Simulation summary

transition-state theory on rev-vdW-DF2//r2SCAN+rVV10 (no better than guessing on published processes) gives the initial uptake of MoCl5 after the inhibitor aniline (100 Pa; a full layer wherever it stays) on bare Mo(110) versus amorphous SiO2 with 4.1 OH per nm² (precursor at 10 Pa) (remark: this method missed its lab check on sticking probabilities; first steps on ideal surfaces, not a film's selectivity; one patch of a glass that a learned potential made; the limits are for a further step that takes 1 s or no time; the slab has a lower form; this approach missed its lab check on selectivity; uptake on SiO2 may be too low) a minimum log10 ratio of the uptake rate on Mo(110) to that on SiO$_{2}$ at 250 °C of -0.9 and an upper limit of log10 of the uptake rate on Mo(110) over that on SiO$_{2}$ at 250 °C of 2.0.